Computed values

compound & case & method & remark & result \\
\hline
clean InAs(001)-β2(2×4) & reaction Si2H6(g) → SiH3* + SiH3* (dissociative adsorption) at the two atoms of one dimer (bare As and bare As), first-layer dimer, supercell area 2.96 nm² & RPBE//r2SCAN+rVV10 & not checked against measurements & adsorption energy before reaction (negative if bound) 0.26 eV; reaction energy from separated reactants to product 0.86 eV \\
silicon (110) passivated with hydrogen except at the sites involved & reaction AsH2* + H* → AsH* + H2(g) (elimination from an adsorbed fragment; the group's H leaves with the other site's H) at two bonded surface atoms (Ge-AsH2 and Ge-H), 1.25 nm² supercell & r2SCAN+rVV10 & the path's product lies well above the lowest & change in outward dipole moment per cell from the pre-reaction to the post-reaction surface (any gaseous product removed) -0.06 e Å \\
transition state no. 3 for the aqueous hydrolysis of the Si-O bond in the SiO2 cluster model Si(OH)2F-OSiH3 by H2O & 1 further explicit water, in pure water, associative path; at this point: Si-O breaks & ωB97M-V/SMD//B3LYP-D4 & - & WBI(Si–O_leaving) 0.25; IAO atomic charge at the Si centre 1.95 e; net atomic charge of the leaving O from IAO population analysis -0.86 e \\
A-La2O3 & chromium-on-lanthanum substitution, charge +1, spin 1, about C3v symmetry, nucleus: La with 7 O at 2.33 to 2.69 Å, 3.38 Å from the atom with the most spin, mean of 3 alike & DFT-HSE06 & hardly checked against measurements for such a metal; the isotropic part lacks core polarization & eigenvalue of the ¹³⁹La hyperfine interaction tensor with the smallest absolute value 17.5 MHz; intermediate-magnitude principal value of the ¹³⁹La hyperfine tensor 18.4 MHz; lanthanum-139 principal hyperfine constant A_zz (largest in magnitude) 22.0 MHz \\
interstitial H near the interface of SiO2 on the polar faces of Al0.25Ga0.75N & 3.4 Å into the Al0.25Ga0.75N from interface 1, the metal face, (0001), of Al0.25Ga0.75N against SiO2, bonded to 1 N at charge +1, bonded to 2 Al + 1 Ga at charge -1 & DFT-HSE06 & one site in one model; its depth differs with its charge; this method missed its lab check; includes rebonding & configuration-coordinate difference ΔQ between the +1 and -1 charge states 8.4 amu^½ Å \\
monoclinic O2Zr & strontium-on-zirconium substitution neighboring a carbon-on-oxygen substitution, charge -2, at a 4-fold site of O, C1 symmetry, local vibrational mode: the only one, an asymmetric Zr-C-Zr stretch & DFT-r2SCAN & its lab check passed, but had no case like this; the structure may be metastable in r2SCAN & harmonic vibrational frequency 877 cm⁻¹; harmonic frequency with ¹³C substituted for ¹²C at the defect C atom 850 cm⁻¹ \\
gas-phase conversion of SnCl2 to Sn(SiHCl2)Cl via silylation by SiH2Cl2 with release of HCl & - & transition-state theory with Eckart tunneling on PBE0-D3(BJ)//ωB97X-D3(BJ) & not checked against measurements & log10 of the bimolecular rate constant in cm³/(molecule·s) at 100 °C (high-pressure limit) -30.5; log10 of the bimolecular rate constant in cm³/(molecule·s) at 200 °C (high-pressure limit) -27.1; log10 of the bimolecular rate constant in cm³/(molecule·s) at 300 °C (high-pressure limit) -24.9; log10 of the bimolecular rate constant in cm³/(molecule·s) at 400 °C (high-pressure limit) -23.3 \\
rock-salt MgO with 2 B for Mg and 2 N for O in 16 formula units & lowest arrangement found, stress-free, space group Cc, pseudocubic axes a ≤ b ≤ c, single domain at 0 K and fixed strain & DFT (LDA) & the same calculation in r2SCAN+rVV10 missed its lab check; the rock-salt cell is probably only metastable; r2SCAN+rVV10 misses the rise in permittivity seen in real (Be,Mg)O films & average static dielectric constant 9.73; total (electronic + ionic) dielectric constant along a 9.03; static ε_r along b 9.88; static permittivity parallel to the c axis 10.3 \\